Computed values

formula, symmetry, functional, shear modulus [GPa], Young's modulus [GPa], observed
Pd4Cu5Al, P-1, DFT-r2SCAN, 54, 147, -
Fe4Ni5, I4/mmm, DFT-r2SCAN, 85, 224, -
GdTiO3Cl, C2/m, r2SCAN+U, 43, 112, -
La2Pt2Bi, P4/mbm, DFT-r2SCAN, 26, 71, -
Y2InGaGe, Pmc21, DFT-r2SCAN, 52, 127, -
K2Na2NbW3O12, Pmm2, DFT-r2SCAN, 121, 307, -
KNa2FeO3, Pnma, r2SCAN+U, 32, 81, -
Hf3Ni2Rh3B, P-62m, DFT-r2SCAN, 106, 272, -
orthorhombic holmium aluminate, -, DFT-r2SCAN, 128, 321, -
TaCo2Al5, I4/mmm, DFT-r2SCAN, 117, 283, -
Y3Ga5O12, Ia-3d, DFT-PBEsol, 84, 217, "shear modulus 92 GPa (garnet, single crystal, average from measured elastic constants, Brillouin scattering), Young's modulus 235 GPa (garnet, single crystal, average from measured elastic constants, Brillouin scattering)"
Zn2Sn2SbP3, C2, DFT-r2SCAN, 38, 96, -